{"compound": "CdI2-type titanium dichloride", "method": "RPBE", "remark": "in its own antiferromagnetic order", "total magnetic moment per atom [Bohr magnetons per atom]": 0.0}
{"compound": "CuSiO3·H2O dioptase", "method": "r2SCAN+D4", "remark": "in its own antiferromagnetic order", "total magnetic moment per atom [Bohr magnetons per atom]": 0.0}